crystal; system; functional; remark; molecular adsorption energy (negative if bound) [eV]
amorphous SiO₂ with a methylated surface, used as a model of SiOCH, having 2.8 Si-CH₃ and 1.4 OH per square nanometer; "bis(ethylcyclopentadienyl)ruthenium adsorbed on a full inhibitor layer of tris(dimethylamino)(methyl)silane (bound by SiMe(NMe2)3 + H* → SiC5H15N2* + C2H7N; 0.7 per nm²), 1.45 nm² surface unit cell"; ωB97M-V//r²SCAN+rVV10; "not checked against measurements; one patch of a glass that a learned potential made; the slab may have a lower form"; -0.81
clean W(110); "MoOF4 adsorbed on a full inhibitor layer of aniline (bound by aniline → C6H6N* + ½ H2; 2.0 per nm²), less one molecule per cell,, 1.48 nm² surface unit cell"; r²SCAN+rVV10; not checked against measurements; -4.87
bare Ru(0001); "(cyclopentadienyl)tris(dimethylamido)hafnium adsorbed on a full inhibitor layer of C6H6 (bound by C6H6 → C6H6*; 2.5 per nm²), 1.57 nm² cell"; rev-vdW-DF2//r²SCAN+rVV10; not checked against measurements; -0.70
Cu₂O(100) model of the Cu native oxide, with 5.6 bridging OH sites per nm²; "H2 adsorbed on a full inhibitor layer of ethanol (bound by EtOH + OH* → C2H5O* + H2O; 5.6 per nm²), 1.43 nm² surface unit cell"; optB88-vdW//r²SCAN+rVV10; r2SCAN+rVV10 missed its lab check on layers' densities and losses; -0.06
amorphous Al₂O₃ with 7.2 OH per 100 Å² of surface; WCl5 adsorbed, 1.11 nm² surface unit cell; optB88-vdW//r²SCAN+rVV10; "not checked against measurements; includes a surface proton's move; one patch of a glass that a learned potential made; the adsorbed molecule has a nearly broken bond; the slab has a lower form"; -2.13
amorphous Si₃N₄ with 4.3×10¹⁴ cm⁻² NH₂ and 4.3×10¹⁴ cm⁻² NH; trimethoxy(phenyl)silane adsorbed, 1.16 nm² surface unit cell; HSE06-D3(BJ)//r²SCAN+rVV10; "not checked against measurements; one patch of a glass that a learned potential made; the reference surface relaxed to a lower form; the slab has a lower form"; -1.11
TiN(111), with a full layer of O in the places of the next N, and H on one O in three; bis(cyclopentadienyl)dimethylhafnium adsorbed, 0.93 nm² cell; RPBE//r²SCAN+rVV10; not checked against measurements; 0.28
amorphous HfO₂ with 6.7 OH per 100 Å² of surface; "(cyclopentadienyl)tris(dimethylamido)hafnium adsorbed on a full inhibitor layer of acetic acid (bound by AcOH + OH* → C2H3O2* + H2O; 6.7 per nm²), less one molecule per cell,, 1.19 nm² surface unit cell"; r²SCAN+rVV10; "not checked against measurements; a better pose may have been missed; one patch of a glass that a learned potential made"; -0.78
clean Cu(111); "methoxo(methyl)bis(methylcyclopentadienyl)hafnium adsorbed on a full inhibitor layer of acetylacetone (enol) (bound by Hacac → C5H7O2* + ½ H2; 2.7 per nm²), less one molecule per cell,, 1.48 nm² surface unit cell"; r²SCAN+rVV10; not checked against measurements; -1.20
clean Mo(110); "H2 adsorbed on a full inhibitor layer of 3-hexyne (bound by hexyne → C6H9* + ½ H2; 3.3 per nm²), 1.54 nm² surface unit cell"; r²SCAN+rVV10; "this method missed its lab check on layers' densities and losses; the reference surface relaxed to a lower form"; -0.17